First-principles data

Calculations on O6 Sr2 Ta1 Ti1 (I4/m) with GGA-PBE (remark: doubtful) yield a volume of 12.8 Å³ per atom.
Calculations on Al2 O6 Sc1 Y1 (P-3m1) (+0.8% (11-20) biaxial strain) with GGA-PBEsol yield a strain normal to the (11-20) plane of -0.761 %.
Calculations on Ba1 Bi2 Ca2 (P-3m1) with DFT-LDA yield a lowest optical phonon at the zone centre (negative if imaginary) of 55.70 cm⁻¹.
With GGA-PBE, we obtain for Ag2 Au9 Cu1 In3 (P3m1) (at a pressure of 8 GPa) a density of states within about 0.4 eV of the Fermi level of 0.311 states/eV per atom.